Relaxed structures from a DFT study of an ordered monolayer of the carboxylic acid C13H26O2 (R-COOH → RCOO* + H*, R = dodecyl, H* on a surface anion) on bare monoclinic ZrO2(001)

They can include metastable forms, forms that only their symmetry keeps from distorting, and reference structures, such as a clean host or a free molecule. Many lattices were held, and may come from another functional. Learned potentials proposed many of the starting structures, and made any amorphous part.

A slab (48 O and 24 Zr atoms), relaxed in rev-vdW-DF2 with the first 18 atoms held:
72
Lattice="-10.2553 5.2321 0 -5.1277 -5.2321 0 0 0 48" pbc="T T F"
O -11.315 -1.499 1
O -6.187 -1.498 1
O -11.315 3.734 1
O -14.069 1.067 1.239
O -8.942 1.067 1.239
O -3.814 1.067 1.239
Zr -12.556 -0.231 1.896
Zr -7.429 -0.231 1.896
Zr -2.301 -0.231 1.896
Zr -5.007 -2.806 2.085
Zr -10.134 2.426 2.085
Zr -5.007 2.426 2.085
O -8.705 -1.506 2.686
O -3.577 -1.506 2.686
O -8.705 3.726 2.686
O -6.558 -3.93 2.989
O -11.686 1.302 2.989
O -6.558 1.302 2.989
O -6.283 -1.257 3.596
O -11.412 -1.236 3.577
O -11.42 3.983 3.642
O -4.198 -3.67 4.005
O -9.335 1.587 3.989
O -4.182 1.567 3.968
Zr -7.74 -2.415 4.495
Zr -2.601 -2.443 4.537
Zr -7.75 2.835 4.485
Zr -10.588 0.229 4.836
Zr -5.423 0.214 4.804
Zr -5.427 -5.027 4.868
O -8.993 -1.035 5.319
O -3.882 -1.095 5.356
O -9.02 4.153 5.389
O -6.981 1.301 5.719
O -6.994 -3.934 5.773
O -12.154 1.263 5.788
O -11.729 -1.353 6.129
O -6.599 -1.364 6.217
O -1.499 -1.402 6.328
O -4.582 1.012 6.638
O -9.745 1.048 6.721
O -4.627 -4.22 6.759
Zr -8.124 -0.205 7.119
Zr -13.249 -0.279 7.201
Zr -3.049 -0.292 7.152
Zr -5.824 2.444 7.428
Zr -5.875 -2.831 7.511
Zr -10.928 2.369 7.721
O -9.393 -1.517 7.966
O -4.362 -1.546 8.074
O -9.392 3.656 8.142
O -7.296 1.265 8.344
O -7.441 -3.946 8.393
O -12.588 1.253 8.53
O -12.021 -1.358 8.711
O -7.05 -1.307 8.961
O -1.944 -1.237 9.102
O -4.932 1.649 9.303
O -5.09 -3.697 9.525
O -10.168 1.632 9.559
Zr -8.326 2.551 9.845
Zr -8.821 -2.116 9.926
Zr -3.468 -2.46 9.961
Zr -5.984 0.117 10.02
Zr -1.54 0.544 10.094
Zr -11.714 0.122 10.299
O -4.458 -0.952 10.841
O -10.048 -0.934 10.852
O -13.247 -1.079 10.958
O -7.337 1.113 10.982
O -7.727 -3.414 11.082
O -12.617 1.73 11.181
